First-principles data

compound; symmetry; case; method; energy of formation [eV]
rhombohedral Zn3CdTe4; R3m, rhombohedral; neutral tellurium monovacancy, Te-rich regime; r2SCAN+rVV10; 1.74
hexagonal Al3Ag2Sr; P6/mmm, hexagonal; neutral aluminum monovacancy, Al-rich regime; r2SCAN; 1.33
K2Mg2Si2O7; P-31m; neutral Si vacancy, Si-rich; r2SCAN; 12.71
AgCuZnSiTe4; I-4; neutral Zn vacancy, Zn-rich; r2SCAN+rVV10; 1.05